Ba2SbO2SBr [P21/m]
functional: r2SCAN+rVV10
E$_{hull}$: 11 meV atom⁻¹
cohesive energy (E$_{coh}$): 4.80 eV per atom
density: 4.99 g/cm3
DFT+SOC formation energy: -2.296 eV per atom

Sc$_{6}$ZnIn$_{5}$ [Cmmm, no. 65]
functional: DFT (r2SCAN)
shortest Sc–In bond length: 3.03 Å
shortest Sc–Zn bond length: 3.05 Å

RbUO$_{3}$F [P2$_{1}$/m, no. 11]
functional: DFT (r2SCAN)
computed direct gap E$_{g}$,dir with spin-orbit coupling included: 1.88 eV

Zn$_{2}$Sn$_{2}$AsP$_{3}$ [C2, no. 5]
functional: DFT (r2SCAN)
B/G: 1.70
v$_{l}$: 5.13 km s⁻¹
transverse acoustic velocity: 2.94 km s⁻¹
average sound speed v$_{avg}$: 3.27 km s⁻¹
Debye temperature T$_{D}$: 341 K
minimum lattice thermal conductivity: 0.75 W/(m K)

Ca$_{2}$YBiO$_{6}$ [R3, no. 146]
functional: r2SCAN+SOC
magnitude of the valence-band spin splitting: 4 meV
spin-orbit-induced spin splitting in the conduction band: 0.00 meV

WPd$_{12}$Zn$_{3}$ [P4/mmm, no. 123]
functional: DFT (r2SCAN)
DOS at the Fermi level: 0.67 per eV per atom

Sr$_{2}$Pd$_{6}$SnB [R$\bar{3}$m, no. 166]
functional: DFT (r2SCAN)
interband imaginary permittivity ε″ at 3 eV: 8.2
interband imaginary permittivity ε″ at 5 eV: 4.6

orthorhombic ytterbium orthoaluminate
functional: DFT (r2SCAN)
electron DOS mass m$_{de}$: 14 m_0
effective conduction band density of states (300 K): 1.3e+21 per cm³
energy of the next same-spin conduction band above the lowest conduction band: 0.00 eV
m$_{h}$*: 8.1 m_0
hole density-of-states effective mass: 7.5 m_0
effective density of states in the valence band at room temperature: 5.2e+20 per cm³